Calculated properties

We ran r²SCAN on a (110)-oriented surface of In₂Ti₂O₇ (indium titanium oxide) in No. 227 (remark: perhaps lowered by a distortion) and found that its surface energy γ is 1.0 J/m2.

We ran r²SCAN on a (010)-oriented surface of double perovskite Sr₂MnTeO₆ in No. 14 and found that its surface energy γ is 1.1 J/m2.